## Si0.5Ge0.5(100)-2×1 surface with one chlorine atom bonded to each end of every dimer, reaction Cl* + SiH4 → H* + SiH3Cl, at a gas pressure of 10 Pa, in a 1.22 nm² simulation cell
transition-state theory on r2SCAN+rVV10 results
remark: this method missed its lab check on sticking probabilities; one random arrangement of the alloy
log10 of the net rate per site in s⁻¹ at 150 °C, ignoring competing reactions: -13.0
log10 of the net rate per site in s⁻¹ at 250 °C, ignoring competing reactions: -10.1
log10 of the net rate per site in s⁻¹ at 350 °C, ignoring competing reactions: -8.2
log10 of the net rate per site in s⁻¹ at 450 °C, ignoring competing reactions: -6.7

## amorphous Al2O3 surface bearing 7.2 OH groups per nm², reaction PH3 → PH2* + H* (with the H going to the surface's O), at a gas pressure of 10 Pa, in a 1.11 nm² simulation cell
transition-state theory on optB88-vdW//r2SCAN+rVV10 results
remark: r2SCAN+rVV10 missed its lab check on sticking probabilities; includes a surface proton's move; one patch of a glass that a learned potential made; other bonds change too; the product can fall back, so it assumes a further step that takes 1 s; the slab has a lower form
log10 of the net rate per site in s⁻¹ at 150 °C, ignoring competing reactions: -14.0
log10 of the net rate per site in s⁻¹ at 250 °C, ignoring competing reactions: -13.4
log10 of the net rate per site in s⁻¹ at 350 °C, ignoring competing reactions: -13.0
log10 of the net rate per site in s⁻¹ at 450 °C, ignoring competing reactions: -12.6

## amorphous SiO2 surface bearing 4.1 OH groups per nm², reaction O-[C3H9Si]* + HfCp2Me2 → O-Hf(C5H5)2Me* + [C3H9Si]Me (HfCp2Me2 = bis(cyclopentadienyl)dimethylhafnium) at a full inhibitor layer of (dimethylamino)trimethylsilane (bound by SiMe3(NMe2) + H* → SiC3H9* + C2H7N; 2.8 per nm²), at a gas pressure of 10 Pa, in a 1.45 nm² simulation cell
transition-state theory on optB88-vdW//r2SCAN+rVV10 results
remark: not checked against measurements; a higher saddle may lie on the way; from a constrained structure, not a true saddle; one patch of a glass that a learned potential made; the slab has a lower form; with estimated vibrations
log10 of the net rate per site in s⁻¹ at 150 °C, ignoring competing reactions: -28.9
log10 of the net rate per site in s⁻¹ at 250 °C, ignoring competing reactions: -23.8
log10 of the net rate per site in s⁻¹ at 350 °C, ignoring competing reactions: -20.2

## Si(100)-(2×1), with one H on each dimer atom, reaction Si-H* + SiH3Cl → Si-SiH2Cl* + H2, 1.18 nm² cell, gas at 10 Pa
transition-state theory on ωB97M-V//r2SCAN+rVV10 results
remark: r2SCAN+rVV10 missed its lab check on sticking probabilities; with estimated vibrations
log10 of the net rate per site in s⁻¹ at 150 °C, ignoring competing reactions: -23.1
log10 of the net rate per site in s⁻¹ at 250 °C, ignoring competing reactions: -18.4
log10 of the net rate per site in s⁻¹ at 350 °C, ignoring competing reactions: -15.1
log10 of the net rate per site in s⁻¹ at 450 °C, ignoring competing reactions: -12.8

## amorphous MoO3 with an OH density of 4.1 nm⁻², as a model of native Mo oxide, reaction MoO2Br2 → MoO2Br* + Br*, at a gas pressure of 10 Pa, in a 1.46 nm² simulation cell
transition-state theory on rev-vdW-DF2//r2SCAN+rVV10 results
remark: this method missed its lab check on sticking probabilities; from a constrained structure, not a true saddle; one patch of a glass that a learned potential made; the product can fall back, so it assumes a further step that takes 1 s; with estimated vibrations
log10 of the net rate per site in s⁻¹ at 150 °C, ignoring competing reactions: -8.9
log10 of the net rate per site in s⁻¹ at 250 °C, ignoring competing reactions: -9.9
log10 of the net rate per site in s⁻¹ at 350 °C, ignoring competing reactions: -10.6
log10 of the net rate per site in s⁻¹ at 450 °C, ignoring competing reactions: -11.0

## bare W(110), reaction Ru(tmm)(CO)3 → C7H5O3Ru* + H* (by C-H scission; Ru(tmm)(CO)3 = tricarbonyl(trimethylenemethane)ruthenium) at a full inhibitor layer of 3-hexyne (bound by hexyne → C6H9* + ½ H2; 3.4 per nm²), less one molecule per cell,, 1.48 nm² cell, gas at 10 Pa
transition-state theory on rev-vdW-DF2//r2SCAN+rVV10 results
remark: not checked against measurements; assumes that the H is carried off; with estimated vibrations
log10 of the net rate per site in s⁻¹ at 150 °C, ignoring competing reactions: -0.7
log10 of the net rate per site in s⁻¹ at 250 °C, ignoring competing reactions: -1.2
log10 of the net rate per site in s⁻¹ at 350 °C, ignoring competing reactions: -1.5

## Cu2O(100) model of the Cu native oxide, with 5.6 bridging OH sites per nm², reaction O-[C4H12NSi]* + Hf(NMe2)4 → O-Hf(NMe2)3* + [C4H12NSi]NMe2 (Hf(NMe2)4 = tetrakis(dimethylamido)hafnium) at a full inhibitor layer of bis(dimethylamino)dimethylsilane (bound by SiMe2(NMe2)2 + H* → SiC4H12N* + C2H7N; 1.4 per nm²), less one molecule per cell,, at a gas pressure of 10 Pa, in a 1.43 nm² simulation cell
transition-state theory on rev-vdW-DF2//r2SCAN+rVV10 results
remark: not checked against measurements; with estimated vibrations
log10 of the net rate per site in s⁻¹ at 150 °C, ignoring competing reactions: -13.8
log10 of the net rate per site in s⁻¹ at 250 °C, ignoring competing reactions: -12.2
log10 of the net rate per site in s⁻¹ at 350 °C, ignoring competing reactions: -11.1

## clean Cu(111) surface, reaction [C5H4N]* + HfCp(NMe2)3 → NMe2* + [C5H4N]Hf(C5H5)(NMe2)2* (HfCp(NMe2)3 = (cyclopentadienyl)tris(dimethylamido)hafnium) at a full inhibitor layer of pyridine (bound by pyridine → C5H4N* + ½ H2; 4.7 per nm²), at a gas pressure of 10 Pa, in a 1.48 nm² simulation cell
transition-state theory on r2SCAN+rVV10 results
remark: not checked against measurements; from a constrained structure, not a true saddle; the final products' energy is unknown; with estimated vibrations
log10 of the net rate per site in s⁻¹ at 150 °C, ignoring competing reactions: -64.5
log10 of the net rate per site in s⁻¹ at 250 °C, ignoring competing reactions: -52.6
log10 of the net rate per site in s⁻¹ at 350 °C, ignoring competing reactions: -44.6